First-principles data

We ran PBE linear response, mean field on TiMn (space group Pm-3m) (transition: Curie) and found that its TC^MFA (linear response) is 533 K.
When half-Heusler MnNiAs (transition: Curie) is calculated with PBE linear response, mean field, the TC^MFA (linear response) is 1263 K.
We ran r2SCAN linear response, mean field on Fe1 Mn1 Rb1 S3 (space group #20) (transition: Curie) and found that its TC^MFA (linear response) is 1981 K.
We ran r2SCAN+U linear response on Co1 Fe3 O6 (space group #8) (transition: Curie) and found that its TC^MFA (linear response) is 899 K.
When Ga3 Li3 Ni2 O8 (space group #166) (transition: Curie) is calculated with r2SCAN linear response, mean field, the TC^MFA (linear response) is 608 K.
We ran PBE linear response, mean field on Fe2CoRh (space group Fm-3m) (transition: Curie) and found that its TC^MFA (linear response) is 1797 K.
We ran r2SCAN+U linear response on Y3Fe5O12 (space group Ia-3d) (transition: Curie) and found that its TC^MFA (linear response) is 700 K, its θCW (linear response) is -787 K and its spin stiffness D from linear-response theory is 627 meV Å². Experimentally, Y3Fe5O12 (amorphous) has a Curie-Weiss temperature of -500 K (twin-roller quenched, susceptibility).
When Ba2 Cr1 O6 Os1 (space group #225) (transition: Curie) is calculated with PBE+U linear response, mean field, the TC^MFA (linear response) is 705 K.
When Cl4 F2 Tc1 V1 (space group #12) (transition: Curie) is calculated with r2SCAN linear response, mean field, the TC^MFA (linear response) is 584 K.
We ran r2SCAN linear response, mean field on Br4 Cs1 Mn1 (space group #148) (transition: Curie) and found that its TC^MFA (linear response) is 398 K.
When alpha-MnAs (transition: Curie) is calculated with PBE linear response, mean field, the TC^MFA (linear response) is 733 K.
When Sr4CrOsTc2O12 (space group P4/m) (transition: Curie) is calculated with PBE linear response, mean field, the TC^MFA (linear response) is 941 K.
When Co1 Mn1 Sb2 (space group #164) (transition: Curie) is calculated with r2SCAN linear response, mean field, the TC^MFA (linear response) is 818 K.
We ran PBE linear response, mean field on NiAs-type MnBi (transition: Curie) and found that its TC^MFA (linear response) is 778 K.
We ran r2SCAN linear response on B2 La1 Mn2 (space group #139) (transition: Curie) and found that its TC^MFA (linear response) is 989 K, its θCW (linear response) is 989 K, its linear-response magnon bandwidth W is 388 meV and its spin stiffness D from linear-response theory is 618 meV Å².
When Fe4 Ni1 P1 (space group #164) (transition: Curie) is calculated with r2SCAN linear response, the TC^MFA (linear response) is 1825 K, the θCW (linear response) is 1713 K, the linear-response magnon bandwidth W is 812 meV and the spin stiffness D from linear-response theory is 423 meV Å².
We ran r2SCAN linear response on NaPbFe2O6 (space group Fm-3m) (transition: Curie) and found that its TC^MFA (linear response) is 869 K, its θCW (linear response) is 869 K and its linear-response magnon bandwidth W is 246 meV.
We ran r2SCAN linear response, mean field on Ba2 Cr1 O6 Ru1 (space group #186) (transition: Curie) and found that its TC^MFA (linear response) is 1003 K.
We ran PBE linear response, mean field on Co2 Fe3 (space group #166) (transition: Curie) and found that its TC^MFA (linear response) is 2374 K.
We ran PBE linear response, mean field on C1b MnPtSb (transition: Curie) and found that its TC^MFA (linear response) is 964 K.
When Fe2 Mn1 Ta3 (space group #123) (transition: Curie) is calculated with r2SCAN linear response, mean field, the TC^MFA (linear response) is 525 K.
When As2 F10 Mn3 Sr5 (space group #8) (transition: Curie) is calculated with PBE+U linear response, mean field, the TC^MFA (linear response) is 818 K.